Calculated properties

CHC(C)CC on the Al/Ru-terminated (110) surface of RuAl by rev-vdW-DF2 => shortest C–Ru bond length between adsorbate and surface 1.98 Å, shortest C–Al bond length between adsorbate and surface 2.10 Å, r_max(C–C), adsorbate-internal bonds 1.52 Å, carbon–hydrogen bond length in the adsorbate 1.10 Å